With PBE0, we obtain for the vacancy-S pair (v$_\text{O}$–S$_\text{O}$) in monoclinic hafnium(IV) oxide in No. 14 (remark: a level of S_O–v_O may be missing) a metastable (0/-) thermodynamic transition level above the valence band edge of 5.76 eV and a metastable (-/2-) thermodynamic transition level above the valence band edge of 5.76 eV. With r²SCAN, we obtain for the Ta-Ga pair (Ta$_\text{Zr}$–Ga$_\text{Zr}$) in monoclinic zirconium(IV) oxide (remark: some electrons of Ga_Zr–Ta_Zr(-3) may be the host's own) a metastable (2-/3-) thermodynamic transition level above the valence band edge of 4.58 eV.